Simulation summary

K2Cu3Ni6O18 (Cmcm, #63)
functional: DFT (r2SCAN)
mass per unit volume: 3.77 g/cm3
E_hull (compound itself excluded from the hull): 53 meV/atom
E_coh: 4.10 eV/atom